Calculated properties

Calculations on Ru_i in cubic Mg1 Se8 Zn7 (space group #216) (ordered phase of the alloy) with HSE06 yield a distance from the Ru atom to its nearest neighbour, Se (charge +2) of 2.66 Å, a distance from the Ru atom to its nearest neighbour, Zn (charge +1) of 2.64 Å and a distance from the Ru atom to its nearest neighbour, Zn (charge 0) of 2.57 Å.